Relaxed structures from a DFT study of Na on Zn's site at the perfect basal screw dislocation in ZnO (P63mc)

They can include metastable forms and reference structures, such as a clean host or a free molecule. Learned potentials proposed many of the starting structures, and made any amorphous part.

The defect in the dipole's cell (NaO288Zn287, charge -1), relaxed in r2SCAN:
576
Lattice="16.8602 -15.5683 1.6174 16.7856 15.5684 -1.618 0 0 12.941" pbc="T T T"
O 23.587 7.46 -0.675
Zn 10.48 8.094 -0.654
O 12.333 7.479 -0.466
Zn 21.715 8.097 -0.482
O 21.732 10.082 -0.469
Zn 12.355 10.686 -0.479
O 21.709 4.891 -0.385
Zn 12.369 5.507 -0.402
O 18.179 7.424 -0.389
Na 16.102 8.098 -0.381
O 16.103 10.3 -0.384
Zn 17.976 10.711 -0.38
O 16.104 4.888 -0.307
Zn 17.983 5.517 -0.307
O 17.995 12.712 -0.3
Zn 16.095 13.238 -0.295
O 12.337 2.257 -0.189
Zn 21.688 2.923 -0.207
O 17.955 2.278 -0.132
Zn 16.092 2.927 -0.128
O 16.138 -0.318 0.133
Zn 18.001 0.319 0.127
O 21.755 -0.305 0.187
Zn 12.389 0.307 0.197
O 3.939 2.29 0.207
Zn 30.108 2.895 0.182
O 18 -2.906 0.307
Zn 16.13 -2.285 0.301
Zn 23.595 0.355 0.331
O 12.392 -2.917 0.385
Zn 21.742 -2.276 0.399
O 10.543 -0.311 0.416
O 26.301 2.246 0.364
Zn 7.722 2.867 0.461
O 23.604 -2.879 0.612
Zn 10.536 -2.273 0.584
O 7.714 4.843 0.589
Zn 26.365 5.473 0.613
O 10.533 -5.507 0.68
Zn 23.613 -4.859 0.655
O 27.34 -5.494 0.942
Zn 24.517 8.091 0.943
Zn 6.801 -4.859 0.966
O 6.8 -2.877 1.01
Zn 27.346 -2.269 1.037
O 24.532 4.843 1.032
Zn 9.555 5.48 1.005
O 9.53 7.458 0.965
O 13.278 10.078 1.143
O 29.198 -2.901 1.236
Zn 4.933 -2.272 1.224
O 27.351 -0.301 1.208
Zn 24.526 2.868 1.161
O 13.282 4.849 1.215
Zn 20.764 5.526 1.234
O 20.827 7.493 1.16
Zn 13.279 8.092 1.168
Zn 18.934 8.107 1.23
O 18.927 10.094 1.242
Zn 15.156 10.702 1.236
Zn 20.788 10.699 1.151
Zn 6.79 0.353 1.288
O 9.493 2.242 1.251
O 18.915 4.87 1.328
Zn 15.158 5.507 1.324
O 15.141 12.7 1.342
Zn 18.915 13.298 1.323
O 4.947 -0.294 1.431
Zn 29.199 0.314 1.425
O 20.754 2.278 1.413
Zn 13.288 2.898 1.43
O 15.052 7.418 1.41
O 32.961 -0.324 1.488
Zn 1.178 0.3 1.494
O 15.154 2.274 1.488
Zn 18.891 2.912 1.487
O 15.187 -13.294 1.745
O 18.945 -0.311 1.747
Zn 15.198 0.314 1.748
Zn 18.935 -12.663 1.753
O 13.336 -0.319 1.82
Zn 20.806 0.333 1.797
O 29.153 2.279 1.801
Zn 4.884 2.916 1.827
O 18.947 -10.686 1.917
Zn 15.203 -10.078 1.921
O 15.196 -2.912 1.92
Zn 18.935 -2.279 1.923
O 13.338 -10.702 2.015
Zn 20.813 -10.062 2.001
O 15.198 -8.102 2.001
Zn 18.94 -7.473 2.005
O 18.942 -5.497 2.003
Zn 15.199 -4.884 2.006
O 20.802 -2.899 2.02
Zn 13.329 -2.285 2.001
O 24.604 -0.275 1.991
Zn 9.559 0.334 2.023
Zn 27.299 2.893 1.981
O 20.806 -8.088 2.102
Zn 13.33 -7.485 2.087
O 13.335 -5.51 2.103
Zn 20.81 -4.875 2.089
O 6.715 2.253 2.052
O 9.582 -2.896 2.206
Zn 24.557 -2.248 2.223
O 27.324 4.854 2.23
Zn 6.766 5.477 2.21
O 9.587 -8.116 2.274
Zn 24.545 -7.476 2.295
O 24.546 -5.495 2.273
Zn 9.593 -4.872 2.294
O 7.742 -5.496 2.585
Zn 26.405 -4.865 2.562
Zn 7.751 -2.249 2.634
O 10.501 4.855 2.625
Zn 23.579 5.481 2.647
O 23.6 7.459 2.568
Zn 10.46 8.096 2.586
O 26.384 -2.886 2.652
O 4.002 -2.886 2.843
Zn 26.364 0.331 2.835
O 23.524 2.254 2.807
Zn 12.366 5.508 2.828
O 12.301 7.475 2.792
Zn 21.742 8.111 2.77
O 21.738 10.091 2.774
Zn 12.345 10.686 2.759
Zn 17.969 10.7 2.849
Zn 30.139 -2.278 2.858
O 7.8 -0.275 2.864
Zn 10.492 2.899 2.87
O 16.113 4.859 2.942
O 21.716 4.89 2.853
Zn 17.964 5.522 2.927
O 17.978 7.495 2.854
Zn 16.091 8.103 2.863
O 16.103 10.09 2.86
O 17.97 12.684 2.937
Zn 16.097 13.294 2.944
O 30.145 -0.3 3.039
Zn 21.69 2.923 3.027
O 2.136 -0.291 3.113
Zn 3.997 0.335 3.057
Zn 32.018 0.297 3.102
O 12.34 2.267 3.052
O 17.96 2.273 3.107
Zn 16.094 2.903 3.11
O 17.997 -13.291 3.367
Zn 16.13 -12.674 3.361
O 16.137 -0.314 3.369
O 21.753 -0.301 3.424
Zn 12.391 0.314 3.435
Zn 18.003 0.315 3.364
O 3.938 2.289 3.442
Zn 30.108 2.896 3.417
O 16.141 -10.698 3.538
Zn 18.007 -10.071 3.533
O 17.999 -2.903 3.543
Zn 16.129 -2.282 3.536
O 21.755 -10.68 3.618
Zn 12.395 -10.082 3.632
O 18.003 -8.095 3.623
Zn 16.134 -7.478 3.617
O 16.138 -5.504 3.625
Zn 18.004 -4.876 3.619
O 12.393 -2.917 3.621
Zn 21.741 -2.273 3.635
Zn 23.595 0.355 3.566
O 26.302 2.246 3.6
O 12.391 -8.106 3.704
Zn 21.751 -7.473 3.719
O 21.75 -5.494 3.708
Zn 12.395 -4.888 3.718
O 10.544 -0.308 3.651
Zn 7.721 2.867 3.696
O 23.603 -2.878 3.848
Zn 10.537 -2.27 3.819
O 7.713 4.843 3.824
Zn 26.368 5.472 3.848
O 23.605 -8.111 3.915
Zn 10.526 -7.486 3.892
O 10.534 -5.508 3.915
Zn 23.612 -4.858 3.89
O 27.333 -5.492 4.181
Zn 6.808 -4.854 4.204
O 6.804 -2.873 4.248
Zn 9.553 5.48 4.24
O 9.521 7.457 4.209
Zn 24.528 8.094 4.184
Zn 27.344 -2.269 4.274
O 24.536 4.843 4.269
O 27.352 -0.301 4.444
Zn 24.527 2.867 4.397
O 20.785 7.493 4.376
Zn 13.298 8.089 4.376
O 13.29 10.072 4.372
Zn 20.781 10.705 4.385
O 29.196 -2.903 4.476
Zn 4.938 -2.27 4.461
Zn 6.791 0.354 4.523
O 9.493 2.244 4.488
O 13.303 4.876 4.452
Zn 15.173 5.515 4.543
Zn 20.769 5.519 4.467
O 15.16 7.483 4.503
Zn 18.912 8.115 4.463
O 18.917 10.094 4.473
Zn 15.158 10.697 4.468
O 20.75 2.287 4.649
O 18.908 4.894 4.552
O 15.153 12.678 4.56
Zn 18.909 13.297 4.552
O 4.948 -0.293 4.668
O 32.964 -0.295 4.727
Zn 1.185 0.32 4.73
Zn 29.2 0.312 4.66
O 15.152 2.275 4.729
Zn 13.292 2.914 4.666
Zn 18.888 2.926 4.719
O 15.186 -13.293 4.979
Zn 18.935 -12.662 4.983
O 18.946 -0.308 4.985
Zn 15.197 0.315 4.986
Zn 20.805 0.34 5.033
O 29.155 2.276 5.038
O 13.336 -0.317 5.056
Zn 4.883 2.915 5.062
O 13.338 -10.702 5.25
O 18.947 -10.686 5.151
Zn 15.203 -10.078 5.155
Zn 20.813 -10.062 5.236
O 15.199 -8.102 5.235
Zn 18.939 -7.472 5.239
O 18.942 -5.497 5.237
Zn 15.2 -4.883 5.241
O 15.196 -2.911 5.155
Zn 13.329 -2.283 5.236
Zn 18.935 -2.277 5.159
O 24.604 -0.274 5.226
Zn 27.3 2.891 5.216
O 20.805 -8.088 5.337
Zn 13.331 -7.484 5.321
O 13.336 -5.51 5.337
Zn 20.81 -4.874 5.324
O 20.801 -2.898 5.255
Zn 9.56 0.336 5.259
O 6.715 2.253 5.287
O 9.585 -2.894 5.442
Zn 6.764 5.476 5.445
O 9.594 -8.117 5.511
Zn 24.539 -7.475 5.534
O 24.543 -5.495 5.51
Zn 9.597 -4.87 5.53
Zn 24.556 -2.247 5.458
O 27.327 4.853 5.466
O 7.746 -5.494 5.822
Zn 26.4 -4.865 5.801
O 23.585 7.461 5.795
Zn 10.485 8.09 5.814
O 26.383 -2.886 5.889
Zn 7.754 -2.247 5.871
O 10.508 4.858 5.858
Zn 23.58 5.481 5.881
O 23.523 2.254 6.042
O 12.343 7.478 6
Zn 21.725 8.108 5.989
O 21.73 10.088 6.002
Zn 12.35 10.684 5.99
O 3.994 -2.883 6.076
Zn 30.145 -2.282 6.09
O 7.801 -0.274 6.1
Zn 26.364 0.332 6.071
Zn 10.492 2.9 6.105
O 21.714 4.893 6.087
Zn 12.369 5.506 6.071
O 17.982 7.494 6.083
Zn 16.111 8.118 6.089
O 16.106 10.096 6.085
Zn 17.973 10.707 6.09
O 16.104 4.881 6.167
Zn 17.965 5.52 6.169
O 17.97 12.687 6.169
Zn 16.096 13.293 6.174
O 2.133 -0.294 6.345
O 30.151 -0.306 6.274
Zn 3.996 0.336 6.292
Zn 32.014 0.313 6.343
O 12.343 2.275 6.284
O 17.957 2.287 6.339
Zn 16.091 2.917 6.345
Zn 21.69 2.924 6.264
O 17.998 -13.278 6.603
Zn 16.129 -12.669 6.594
O 16.14 -0.314 6.604
Zn 18.003 0.326 6.598
O 21.753 -0.299 6.658
Zn 12.392 0.32 6.67
O 3.937 2.289 6.678
Zn 30.106 2.901 6.653
O 16.141 -10.694 6.773
Zn 18.007 -10.07 6.768
O 17.999 -2.905 6.777
Zn 16.131 -2.282 6.771
Zn 23.595 0.356 6.801
O 26.302 2.246 6.835
O 21.753 -10.68 6.854
Zn 12.396 -10.081 6.867
O 12.394 -8.105 6.94
O 18.003 -8.094 6.858
Zn 16.134 -7.479 6.852
O 16.138 -5.504 6.859
O 21.748 -5.494 6.942
Zn 18.004 -4.878 6.854
O 12.393 -2.917 6.855
Zn 21.74 -2.271 6.869
O 10.547 -0.305 6.886
Zn 7.721 2.867 6.931
Zn 21.747 -7.472 6.954
Zn 12.397 -4.888 6.953
Zn 10.531 -7.485 7.129
Zn 23.609 -4.856 7.126
O 23.601 -2.877 7.083
Zn 10.54 -2.268 7.055
O 7.715 4.843 7.058
Zn 26.368 5.472 7.083
O 23.599 -8.113 7.152
O 10.536 -5.507 7.151
O 27.341 -5.497 7.412
Zn 6.803 -4.854 7.437
O 9.527 7.457 7.427
Zn 24.524 8.093 7.41
O 6.8 -2.874 7.481
Zn 27.349 -2.268 7.507
O 24.535 4.843 7.502
Zn 9.555 5.479 7.475
Zn 24.527 2.867 7.633
O 20.784 7.494 7.601
Zn 13.295 8.091 7.622
O 13.29 10.074 7.605
Zn 20.781 10.705 7.62
O 29.202 -2.905 7.706
Zn 4.935 -2.268 7.695
O 27.354 -0.301 7.678
O 9.493 2.243 7.721
O 13.304 4.877 7.691
Zn 20.77 5.52 7.706
O 15.159 7.484 7.673
Zn 18.912 8.115 7.703
O 18.916 10.094 7.706
Zn 15.157 10.698 7.704
Zn 6.791 0.355 7.758
O 18.909 4.894 7.784
Zn 15.173 5.519 7.79
O 15.153 12.679 7.785
Zn 18.909 13.297 7.789
O 4.947 -0.292 7.902
Zn 29.201 0.313 7.894
O 20.748 2.287 7.884
Zn 13.292 2.915 7.905
O 32.962 -0.297 7.958
Zn 1.183 0.32 7.964
O 15.15 2.273 7.958
Zn 18.888 2.927 7.958
O 15.186 -13.282 8.215
Zn 18.937 -12.656 8.221
O 18.947 -0.311 8.215
Zn 15.197 0.313 8.219
O 13.336 -0.32 8.288
Zn 20.805 0.339 8.268
O 29.154 2.277 8.272
Zn 4.884 2.916 8.297
O 18.947 -10.682 8.387
Zn 15.203 -10.076 8.39
O 15.196 -2.912 8.39
Zn 18.935 -2.279 8.393
O 13.337 -10.698 8.486
Zn 20.814 -10.06 8.472
O 15.199 -8.1 8.471
Zn 18.939 -7.472 8.475
O 18.942 -5.496 8.473
Zn 15.201 -4.884 8.476
O 20.802 -2.899 8.489
Zn 13.329 -2.285 8.471
O 24.606 -0.274 8.46
Zn 9.56 0.336 8.494
O 6.715 2.255 8.522
Zn 27.299 2.893 8.452
O 20.805 -8.086 8.574
Zn 13.332 -7.484 8.558
O 13.336 -5.509 8.573
Zn 20.81 -4.875 8.56
O 9.59 -8.117 8.742
O 24.545 -5.495 8.742
O 9.583 -2.893 8.675
Zn 24.556 -2.247 8.692
O 27.325 4.854 8.701
Zn 6.767 5.478 8.679
Zn 24.543 -7.476 8.763
Zn 9.595 -4.869 8.764
Zn 26.402 -4.864 9.03
O 23.595 7.458 9.023
Zn 10.463 8.096 9.044
O 7.744 -5.495 9.052
O 26.385 -2.886 9.119
Zn 7.753 -2.246 9.104
O 10.505 4.855 9.092
Zn 23.579 5.48 9.116
O 12.307 7.476 9.213
Zn 21.737 8.11 9.211
O 21.735 10.09 9.231
Zn 12.346 10.688 9.223
O 3.994 -2.883 9.308
Zn 30.145 -2.281 9.326
O 7.801 -0.273 9.334
Zn 26.364 0.333 9.305
O 23.523 2.253 9.276
Zn 10.493 2.899 9.341
O 21.716 4.889 9.32
Zn 12.368 5.51 9.312
O 17.976 7.495 9.31
Zn 16.089 8.104 9.314
O 16.101 10.09 9.311
Zn 17.966 10.701 9.332
O 16.114 4.856 9.388
Zn 17.964 5.522 9.408
O 17.969 12.685 9.401
Zn 16.097 13.299 9.403
O 30.151 -0.305 9.507
Zn 3.996 0.336 9.527
O 12.34 2.264 9.513
Zn 21.689 2.922 9.5
O 2.134 -0.293 9.577
Zn 32.014 0.315 9.577
O 17.958 2.269 9.569
Zn 16.094 2.903 9.578
O 17.998 -13.278 9.838
Zn 16.13 -12.664 9.832
O 16.136 -0.316 9.839
Zn 18.003 0.313 9.831
O 21.754 -0.303 9.891
Zn 12.391 0.312 9.903
O 3.937 2.29 9.912
Zn 30.105 2.903 9.887
O 16.142 -10.69 10.009
Zn 18.008 -10.066 10.004
O 17.999 -2.904 10.013
Zn 16.129 -2.284 10.007
Zn 23.595 0.355 10.036
O 21.756 -10.679 10.088
Zn 12.394 -10.078 10.103
O 18.003 -8.092 10.094
Zn 16.134 -7.478 10.089
O 16.138 -5.504 10.095
Zn 18.005 -4.877 10.09
O 12.392 -2.918 10.09
Zn 21.742 -2.274 10.104
O 10.545 -0.308 10.122
O 26.301 2.247 10.07
O 12.39 -8.103 10.175
Zn 21.753 -7.472 10.189
O 21.751 -5.494 10.177
Zn 12.395 -4.889 10.188
Zn 7.722 2.868 10.166
O 23.604 -2.879 10.317
Zn 10.537 -2.271 10.29
O 7.715 4.844 10.293
Zn 26.366 5.473 10.319
O 23.607 -8.111 10.385
Zn 10.524 -7.485 10.363
O 10.533 -5.507 10.385
Zn 23.614 -4.858 10.361
O 27.335 -5.492 10.645
Zn 24.517 8.09 10.649
Zn 6.807 -4.853 10.671
O 6.802 -2.873 10.715
Zn 27.343 -2.267 10.741
O 24.533 4.843 10.739
Zn 9.556 5.48 10.709
O 9.531 7.459 10.672
O 15.057 7.413 10.769
O 20.819 7.49 10.819
Zn 13.276 8.097 10.838
O 13.281 10.083 10.836
O 29.195 -2.901 10.936
Zn 4.936 -2.269 10.928
O 27.352 -0.3 10.912
Zn 24.526 2.867 10.868
O 13.285 4.85 10.924
Zn 20.761 5.524 10.938
Zn 18.931 8.108 10.934
O 18.926 10.095 10.935
Zn 15.157 10.709 10.939
Zn 20.786 10.701 10.854
Zn 6.791 0.355 10.993
O 9.493 2.243 10.956
O 18.915 4.862 11.002
Zn 15.161 5.511 11.005
O 15.14 12.711 11.002
Zn 18.912 13.3 11.019
O 4.948 -0.292 11.136
Zn 29.2 0.315 11.128
O 20.753 2.277 11.119
Zn 13.288 2.899 11.139
O 32.965 -0.289 11.187
Zn 1.185 0.322 11.198
O 15.154 2.273 11.198
Zn 18.889 2.907 11.188
O 15.185 -13.28 11.448
Zn 18.937 -12.655 11.456
O 13.337 -0.321 11.524
O 18.946 -0.311 11.453
Zn 15.198 0.314 11.457
Zn 20.807 0.332 11.503
O 29.153 2.279 11.506
Zn 4.884 2.916 11.533
O 18.948 -10.681 11.622
Zn 15.203 -10.076 11.627
O 15.196 -2.914 11.626
Zn 18.936 -2.279 11.629
O 13.336 -10.696 11.721
Zn 20.815 -10.06 11.706
O 15.198 -8.1 11.707
Zn 18.941 -7.473 11.711
O 18.943 -5.497 11.708
Zn 15.199 -4.885 11.712
O 20.803 -2.899 11.725
Zn 13.329 -2.287 11.706
O 24.605 -0.275 11.696
Zn 9.559 0.335 11.729
Zn 27.298 2.893 11.687
O 20.807 -8.086 11.808
Zn 13.329 -7.484 11.793
O 13.335 -5.51 11.808
Zn 20.811 -4.876 11.795
O 6.715 2.254 11.757
O 9.582 -2.896 11.911
Zn 24.557 -2.248 11.928
O 27.324 4.854 11.936
Zn 6.766 5.477 11.915
O 9.587 -8.116 11.979
Zn 24.545 -7.476 12.002
O 24.547 -5.495 11.979
Zn 9.593 -4.872 12
O 7.742 -5.497 12.289
Zn 26.405 -4.865 12.269
Zn 7.751 -2.248 12.341
O 10.503 4.857 12.329
O 26.385 -2.886 12.356
Zn 23.573 5.482 12.351
O 3.999 -2.884 12.541
Zn 26.364 0.332 12.54
O 23.523 2.253 12.512
Zn 30.135 -2.275 12.559
O 7.799 -0.275 12.57
Zn 10.493 2.9 12.575
O 30.144 -0.298 12.743
O 2.136 -0.288 12.809
Zn 3.997 0.336 12.763
Zn 32.018 0.293 12.819
O 17.998 -13.275 13.072
Zn 16.128 -12.671 13.07
O 16.141 -10.695 13.245
Zn 18.008 -10.071 13.241
O 21.755 -10.679 13.324
Zn 12.394 -10.08 13.339
O 18.003 -8.095 13.329
Zn 16.135 -7.48 13.324
O 16.138 -5.505 13.331
Zn 18.005 -4.879 13.325
O 12.389 -8.105 13.411
Zn 21.752 -7.473 13.425
O 21.751 -5.494 13.413
Zn 12.394 -4.889 13.424
O 23.605 -8.112 13.621
Zn 10.524 -7.486 13.598
